| formula | space group | system | functional | remark | result |
|---|---|---|---|---|---|
| CaMg5GaSn | C2/c | - | PBEsol | - | density of states within about 0.4 eV of the Fermi level 0.370 states/eV per atom; shear modulus (Hill average) 23.10 GPa; Young's modulus (Hill average) 58.26 GPa; Poisson's ratio (Hill average) 0.261; longitudinal speed of sound in a polycrystal 4.861 km/s; transverse speed of sound in a polycrystal 2.764 km/s |
| Ta5V3N8 | Amm2 | - | r2SCAN+SOC | - | energy of formation -1.24 eV per atom |
| KRhGeS4 | Imma | - | LDA | doubtful: it includes the strain energy of another functional's geometry | energy of formation -0.75 eV per atom |
| L12 TiRh3 | - | (110) biaxial strain, ε = +3.6% | r2SCAN | - | mean Fermi velocity 3.865 10⁵ m/s; energy relative to the unstrained cell 51.57 meV/atom; mean in-plane stress, positive in tension 15.85 GPa |